| compound | symmetry | theory | result | experiment |
|---|---|---|---|---|
| NaCa2N | R-3m | r2SCAN | density 1.80 g/cm³; cohesive energy 3.17 eV/atom; states at Fermi level 0.311 per eV per atom | - |
| tetragonal Sb₂As₂O₃Cl₆ | P4̄ | r2SCAN+rVV10 | density 3.08 g/cm³; energy above competing phases 53 meV/atom; cohesive energy 3.29 eV/atom | - |
| orthorhombic antimonyl chloride | Pnma | r2SCAN+rVV10 | density 4.19 g/cm³; energy above competing phases 37 meV/atom; cohesive energy 3.62 eV/atom | SbOCl (P21/c): density 4.31 g/cm³ |
| hexagonal NbBeB | P6̄m2 | r2SCAN | density 6.20 g/cm³; energy above competing phases -71 meV/atom; cohesive energy 6.19 eV/atom; states at Fermi level 0.08 per eV per atom | - |
| garnet-type Ca₃Zn₃Te₂O₁₂ | - | r2SCAN | density 5.10 g/cm³; energy above competing phases -59 meV/atom; cohesive energy 4.57 eV/atom | - |
| LiSn | I41/amd | r2SCAN | density 4.94 g/cm³; cohesive energy 2.70 eV/atom; states at Fermi level 0.277 per eV per atom | - |
| BiCr3S6 | C2/m | r2SCAN | density 4.44 g/cm³; energy above competing phases 20 meV/atom; cohesive energy 3.92 eV/atom | - |
| trigonal LiLuZnF₆ | P312 | r2SCAN | density 5.59 g/cm³; energy above competing phases 38 meV/atom; cohesive energy 4.90 eV/atom | - |
| tetragonal CsZrF₅ | P4/m | r2SCAN+rVV10 | density 3.71 g/cm³; cohesive energy 5.39 eV/atom | - |
| cubic V₃AlC | Pm3̄m | PBEsol | density 5.18 g/cm³; states at Fermi level 1.47 per eV per atom | - |
| rhombohedral NaInSe₂ | R3̄m | r2SCAN+rVV10 | density 5.19 g/cm³; energy above competing phases -63 meV/atom; cohesive energy 3.31 eV/atom | - |
| cubic cesium hydride | Pm3̄m | r2SCAN+rVV10 | density 4.17 g/cm³; energy above competing phases -80 meV/atom; cohesive energy 1.86 eV/atom | CsH (Fm-3m): cohesive energy 82.7 kcal/mol, or 1.79 eV per atom (298 K); CsH (rock salt, Fm-3m): density 3.42 g/cm³ (direct determination) |
| ThCr2Si2-type SrPd₂Sb₂ | I4/mmm | r2SCAN | density 7.59 g/cm³; energy above competing phases 12 meV/atom; cohesive energy 3.83 eV/atom; states at Fermi level 0.36 per eV per atom | - |
| NaH | Fm-3m | r2SCAN | density 1.44 g/cm³; energy above competing phases -284 meV/atom | density 1.4 g/cm³ (rock-salt) |
| tetragonal lead tin fluoride | - | r2SCAN+rVV10 | density 7.12 g/cm³; energy above competing phases -6 meV/atom; cohesive energy 4.21 eV/atom | density 6.57 g/cm³ (tetragonal, X-ray density) |
| LiNbO3-type ZnGeO3 | R3c | r2SCAN | density 6.52 g/cm³; energy above competing phases 81 meV/atom; cohesive energy 4.47 eV/atom | - |
| ThReBN | P4/nmm | r2SCAN | density 13.14 g/cm³; energy above competing phases 62 meV/atom; cohesive energy 7.05 eV/atom; states at Fermi level 0.36 per eV per atom | - |
| TeO2 | P212121 | r2SCAN+D4 | density 5.75 g/cm³; energy above competing phases -60 meV/atom | TeO2 (phase not stated): density 5.91 g/cm³ (one of two forms listed, form not named) |
| triclinic SnWO₃F₂ | P1 | r2SCAN | density 5.90 g/cm³; energy above competing phases 48 meV/atom; cohesive energy 5.38 eV/atom | - |
| L12 MnNi₃ | - | r2SCAN | density 8.59 g/cm³; energy above competing phases -33 meV/atom; cohesive energy 4.50 eV/atom; states at Fermi level 0.44 per eV per atom | - |
| 6H hexagonal perovskite rubidium magnesium chloride | - | r2SCAN+rVV10 | density 2.87 g/cm³; energy above competing phases -10 meV/atom; cohesive energy 3.62 eV/atom | density 2.77 g/cm³ (6H, single crystal) |
| cubic NaPdTe | F4̄3m | r2SCAN | density 6.35 g/cm³; energy above competing phases 168 meV/atom; cohesive energy 3.05 eV/atom; states at Fermi level 0.64 per eV per atom | - |
| tetragonal Cu₄PS | P4/mmm | r2SCAN | density 6.32 g/cm³; energy above competing phases 40 meV/atom; cohesive energy 3.79 eV/atom; states at Fermi level 0.33 per eV per atom | - |
| rhombohedral Na₂NbVO₆ | R3 | PBEsol | density 3.94 g/cm³ | - |
| tetragonal PaPt₅Si | P4/mmm | PBEsol | density 17.62 g/cm³; states at Fermi level 0.54 per eV per atom | - |
| olivine-type Mg₂GeSe₄ | - | r2SCAN | density 4.32 g/cm³; energy above competing phases -15 meV/atom; cohesive energy 3.48 eV/atom | - |
| tetragonal Sc₂PdPt | P4/mmm | r2SCAN | density 9.13 g/cm³; energy above competing phases 20 meV/atom; cohesive energy 5.57 eV/atom; states at Fermi level 0.57 per eV per atom | - |
| CaSbS2I | C2/m | rev-vdW-DF2 | density 4.16 g/cm³; energy above competing phases 29 meV/atom | - |
| monoclinic PdZr₂Se₂S₂ | Pm | r2SCAN | density 5.49 g/cm³; energy above competing phases 36 meV/atom; cohesive energy 5.19 eV/atom | - |
| BaCoRuSb2 | I-4m2 | PBEsol | density 7.72 g/cm³; states at Fermi level 0.56 per eV per atom | - |
| orthorhombic Na₄CdO₃ | Imm2 | r2SCAN | density 3.49 g/cm³; energy above competing phases 18 meV/atom; cohesive energy 3.08 eV/atom | - |
| hexagonal CsHoS₂ | P6₃/mmc | r2SCAN+rVV10 | density 5.34 g/cm³; energy above competing phases -106 meV/atom | - |